First-principles data

- ordered Mg0.2Cd0.8Se (space group #82): r²SCAN-L energy of formation -0.85 eV per atom
- MoAu3 (space group I4/mmm): MS-B86bl (remark: doubtful: it includes the strain energy of another functional's geometry) energy of formation 0.30 eV per atom